DFT results

| crystal | symmetry | theory | remark | mixing enthalpy with respect to P4/nmm HfAsBi and P4/nmm HfSbBi [meV atom⁻¹] |
|---|---|---|---|---|
| tetragonal ordered HfSb0.5As0.5Bi | P4mm, #99 | revTPSS | doubtful: it includes the strain energy of another functional's geometry | 32.04 |